Simulation summary

Q: What does r2SCAN give for Fe2YLaCSi2 (Cm) (uniaxial strain ε = -1.2% along [010])?
A: The longest center-to-vertex distance in the C coordination polyhedron is 1.784 angstrom and the average transverse strain is 0.458 %.

Task: estimate the PBEsol result for IrSrBaO4 (Cmmm).
Answer: ΔE vs. Cmcm order -7.367 meV atom⁻¹

Q: What does PBEsol give for Y2C3N6 (C2/m) (uniaxial strain ε = -1% along [010])?
A: The strain energy per atom is 0.475 meV atom⁻¹ and the uniaxial stress (+ tensile, − compressive) is -1.080 GPa.

Task: estimate the PET-OMat-S (machine-learned potential) result for Fe2Ir4Au3 (C2/m).
Answer: isotropic shear modulus μ (Hill approximation) 71.49 GPa, aggregate Young's modulus Y (VRH) 165.2 GPa, Poisson's ratio (Voigt–Reuss–Hill average) 0.155, speed of sound (longitudinal, polycrystalline) 3.124 km s⁻¹, transverse sound velocity vt of the polycrystalline aggregate 1.996 km s⁻¹ and Debye temperature from elastic constants 264.0 K